Simulation summary

We ran PBE+D3 on BaSr (Pm-3m) (remark: doubtful: it includes the strain energy of another functional's geometry) and found that its alloy formation energy referenced to the Im-3m phases of barium and strontium is 5.444 meV atom⁻¹.